DFT results

monoclinic Zn2PaI8 [C2/m, monoclinic] was studied in r²SCAN+rVV10, where its magnetic moment equals 0.00 μ_B/atom.